First-principles data

* model 3 of SiO2 on polar 4H-SiC surfaces, C atom (bonded to 3 Si at 1.96 to 1.97 Å; 0.0 Å from the defect's centre; 0.4 Å into the amorphous SiO2 from the interface at the Si face (0001) of 4H-SiC) at a C dangling bond (backed by three Si, a C adatom on the hollow site) (charge 0; spin moment 1 μB; 0.4 Å into the amorphous SiO2 from the interface at the Si face (0001) of 4H-SiC) in a stack: HSE06 (remark: one small model of the interface) ground-state C partial charge from intrinsic atomic orbitals -0.66 e